DFT results

Compound	Space group	Case	Method	Remark	E_f [eV]	experimental value
ordered Hf₀.₅Zr₀.₅O₂	P-4m2	neutral Va_Hf, 24-site supercell, all Δμ = 0 relative to the elemental phases	r²SCAN	doubtful: it includes the strain energy of another functional's geometry	17.17	-
HfSe₂ (hafnium diselenide)	-	neutral Va_Se in a sheet, Hf-rich, in-plane εxx = εyy = +1%, 36 atoms per cell	MACE-MPA-0 (machine-learned potential)	-	0.63	-
TaNbW2Se8	Pmm2	neutral Nb-on-W antisite (site 2 of 2), 24-atom cell, from the pure elements	DFT-LDA	doubtful: it includes the strain energy of another functional's geometry	-1.19	-
ordered Cd₀.₅Hg₀.₅S₀.₅Se₀.₅	Pmm2	neutral Se_Hg, 32-site supercell, all Δμ = 0 relative to the elemental phases	PBE+D4	doubtful: it includes the strain energy of another functional's geometry	1.70	-
LiAg₂Al	Fm-3m	neutral Va_Ag, 32-site supercell, all Δμ = 0 relative to the elemental phases	PET-OMat-S (machine-learned potential)	-	0.93	-
HfSnO₄	Cmmm	neutral Va_O (next to 1 Hf and 2 Sn), 24-site supercell, all Δμ = 0 relative to the elemental phases	GGA-PBE	-	4.19	-
ordered In₀.₄Al₀.₆As	Cm	neutral Va_In (site 2 of 2), 30-site supercell, all Δμ = 0 relative to the elemental phases	PBE+D3	doubtful: it includes the strain energy of another functional's geometry	2.63	-
Zn3S2Se	R3m	neutral S-on-Se antisite, 24-atom cell, from the pure elements	GGA-PBEsol	-	-0.35	-
AuGaGeTe4	I-4	neutral Te-on-Au antisite, 35-atom cell, from the pure elements	GGA-PBE	-	1.73	-
ordered Sn₀.₁₂₅Si₀.₈₇₅	Cm	neutral Va_Si (site 1 of 7), Si-rich limit, 32-atom supercell	GGA-PBEsol	doubtful	2.71	-
TiSn₂Se₆	P-3m1	neutral Va_Ti, 36-site supercell, all Δμ = 0 relative to the elemental phases	PBE+D3(BJ)	-	4.68	-
rhombohedral Sb2Te3	R-3m	neutral Sb-on-Te antisite (6-fold site), under +2% of biaxial strain in the (0001) plane, 35-atom cell, Te-rich	r2SCAN+rVV10	doubtful: it includes the strain energy of another functional's geometry	1.12	-
ordered In₀.₅Ga₀.₂₅Al₀.₂₅As	P-42m	neutral Al_In, 32-site supercell, all Δμ = 0 relative to the elemental phases	GGA-PBE	-	-0.49	-
WGeSi	C2/m	neutral Va_Si, 36-site supercell, all Δμ = 0 relative to the elemental phases	r²SCAN	-	2.25	-
In2Al5As7	I-4m2	neutral As vacancy (site 2 of 4), 28-atom cell, from the pure elements	DFT-LDA	doubtful: it includes the strain energy of another functional's geometry	3.08	-
CsAsSe₂	P2₁/c	neutral Va_Se (site 4 of 4), 32-site supercell, all Δμ = 0 relative to the elemental phases	PBEsol+D3	doubtful: it includes the strain energy of another functional's geometry	1.24	-
layered α-lithium aluminum oxide	-	neutral Va_O, 28-site supercell, all Δμ = 0 relative to the elemental phases	SevenNet-l3i5 (machine-learned potential)	-	7.40	-
MnSeO4	Cmcm	neutral Mn vacancy, 36-atom cell, from the pure elements	r2SCAN+rVV10	not the ground state; doubtful: it includes the strain energy of another functional's geometry	4.51	-
In2Al2P3As	Pm	neutral Al-on-In antisite (next to 1 As and 3 P), 32-atom cell, from the pure elements	GGA-PBEsol	-	-0.76	-
InScO₃	R32	neutral Va_In, 40-site supercell, all Δμ = 0 relative to the elemental phases	GGA-PBEsol	-	8.39	-
fcc aluminum	-	neutral Va_Al, 36-site supercell, all Δμ = 0 relative to the elemental phases	GGA-PBEsol	-	0.71	Al (Fm-3m): vacancy formation energy = 0.67 eV (monovacancy)
ordered In₀.₁₂₅Ga₀.₈₇₅Se₀.₈₇₅S₀.₁₂₅	P3m1	neutral Va_Se (site 1 of 7), 48-site supercell, all Δμ = 0 relative to the elemental phases	PET-MAD-S 1.6+D3(BJ) (machine-learned potential)	-	3.39	-
In₂GaAs₂Sb	Cm	neutral Sb_As, 30-site supercell, all Δμ = 0 relative to the elemental phases	PET-OMat-S (machine-learned potential)	-	0.38	-
Cu3P	P-3c1	neutral Cu vacancy (next to 9 Cu and 3 P), 24-atom cell, P-rich	PET-MAD-S 1.6 (machine-learned potential)	-	-0.11	-